Simulation summary

## Mo₂Se₃Te (Cm)
r²SCAN+D3(BJ) results
V/N: 23 Å³/atom

## Hf₄FeCu₃ (P4/mmm)
SevenNet-0 (machine-learned potential) results
V/N: 17 Å³/atom